{"compound": "orthorhombic RhTaSi", "space_group": "No. 62", "system": "(1 0 0)-oriented surface, 9.5 Å film", "method": "PET-OMat-S (machine-learned potential)", "surface energy [J/m2]": 3.02}